At the LDA level, silver mercury indium selenide (AgHg2InSe4) (Cm, No. 8) (remark: doubtful: it includes the strain energy of another functional's geometry) shows a formation energy of -0.2 eV/atom.